Computed values

- Hg2Mg2S3Se in P3m1: SevenNet-l3i5 (machine-learned potential) formation energy -0.72 eV atom⁻¹
- AgSbI4 in P3m1: r2SCAN+rVV10 (remark: doubtful: it includes the strain energy of another functional's geometry) formation energy -0.39 eV atom⁻¹